Computed values

compound  case  functional  remark  harmonic wavenumber [cm-1]
hydroxylated (101) face of α-cristobalite SiO2 with 4.9 OH nm⁻² present as single silanols  band of the bend of OH bonded to Si (the higher in wavenumber of 2 such; one mode per cell) at the reacting site after the step O-H* + Hf(MeCp)2Me(OMe) → O-Hf(MeCp)Me(OMe)* + MeCpH, 1.6 nm² supercell  rev-vdW-DF2  such values missed their lab check in r2SCAN+rVV10; the product may have lower forms  1065